ωB97M-V/SMD//B3LYP-D4 with no outer waters run on [Cu(C6H5O2)(H2O)3]+ (solvent: water), square pyramidal, doublet, ligand bound by 1 phenolic O and 1 phenolic OH, protonated at coordinated phenolic O; ligand, in any protonation state: catecholate finished: Wiberg bond order from Cu to the ligand's phenolic O = 0.32, Wiberg bond order from Cu to the ligand's phenolic OH = 0.15, lowest Wiberg bond order from Cu to water = 0.07, highest Wiberg bond order from Cu to water = 0.17